Computed values

Compound & Space group & Theory & Result \\
\hline
MgCd5As2Cl6 & P-3m1 & r²SCAN+rVV10 & hole mass (in the ab plane) 9.9 m_e \\
LiFe2Br6 & C2/c & r²SCAN+U+rVV10 & hole mass (at 6° from a) 14 m_e; hole mass (along b) 16 m_e \\
CuMgPdO4 & Imma & DFT-r2SCAN & hole mass (along c) 3.0 m_e; hole mass (along b) 8.0 m_e; hole mass (along a) 9.3 m_e \\
C5H6MnN2O6 & P2_1/c & r²SCAN+U+rVV10 & hole mass (at 15° from c) 8.1 m_e; hole mass (at 15° from the normal to the bc plane) 11 m_e \\